Simulation summary

At the PBEsol level, Hg substituting for Al at the Σ9 (221)[1-10] symmetric tilt grain boundary in fcc Al (one Hg atom per 0.48 nm² of boundary, pulled along its normal at 0 K with the lateral lattice held, 80-site bicrystal 5.6 Å across at its narrowest with boundaries 14 Å apart) (remark: not checked against measurements; the clean boundary gave way in part first, so it may depend much on the loading steps; too small to tell from the scatter between runs) shows a segregation-induced change in ideal GB tensile strength relative to the clean GB of -7.1 %.

At the PBEsol level, Ti substituting for Cu at the Σ5 (310)[001] symmetric tilt grain boundary in fcc Cu (one Ti atom per 0.20 nm² of boundary, pulled along its normal at 0 K with the lateral lattice held, 40-site bicrystal 3.6 Å across at its narrowest with boundaries 12 Å apart) (remark: not checked against measurements) shows a segregation-induced change in ideal GB tensile strength relative to the clean GB of 22.5 %.

At the RPBE level, substitutional Tl at the Σ9 (221)[11̄0] symmetric tilt grain boundary of fcc Au (1 Tl per 0.51 nm² of GB, tension ⊥ GB, 0 K, fixed lateral cell, 76-site bicrystal, min. lateral size 5.8 Å, GB–GB distance 13 Å) (remark: not checked against measurements; the boundary with Tl rearranged before its highest stress) shows a segregation-induced change in ideal GB tensile strength relative to the clean GB of -20.2 %.